Simulation summary

At the r2SCAN+rVV10 level, a TiO2 (110) [P42/mnm]/tetragonal HfO2 (100) stack shows a work per unit area to separate the interface into two free surfaces of 1.39 J m-2, a minimum interfacial distance of 1.73 Å and an interface dipole potential of 1.43 eV. According to r2SCAN+rVV10 with HSE06 band edges, cubic ScAl3 (111) on a cubic NaBr (100) substrate, coincidence cell 2 (remark: this method failed a lab check: a barrier's change between two metals on one substrate) has an electron Schottky barrier of 1.96 eV and a hole Schottky barrier of 3.38 eV. According to r2SCAN+rVV10 with HSE06 band edges, a cubic NaF (100)/cubic KBr (100) stack, coincidence cell 2 has a valence band offset ΔEv (positive if lower in KBr) of -2.41 eV and a conduction band offset ΔEc (positive if lower in KBr) of 0.908 eV. At the HSE06 level, Na3CuTa4O12 in P42/nmc shows a calculated band gap with SOC of 2.07 eV. At the r2SCAN+rVV10 with HSE06 band edges level, a cubic Li2S (110)/chalcopyrite CaGeN2 (001) stack, coincidence cell 2 shows a valence band offset ΔEv (positive if lower in CaGeN2) of -0.355 eV and a conduction band offset ΔEc (positive if lower in CaGeN2) of -0.0394 eV. According to r2SCAN+rVV10, a cubic CdF2 (111)/chalcopyrite MgGeP2 (110) stack has a work per unit area to separate the interface into two free surfaces of 1.06 J m-2, a minimum interfacial distance of 1.89 Å and an interface dipole potential of -0.498 eV. At the r2SCAN+rVV10 with HSE06 band edges level, Fm-3m KBr(110) on F-43m YPtSb(110), fit 2 shows a valence band offset ΔEv (positive if lower in YPtSb) of -4.50 eV and a conduction band offset ΔEc (positive if lower in YPtSb) of 0.370 eV. At the r2SCAN+rVV10 level, a tetragonal Ta3B2 (100)/tetragonal SnO2 (100) stack, coincidence cell 2 shows a minimum interfacial distance of 1.39 Å and an interface dipole potential of -1.90 eV.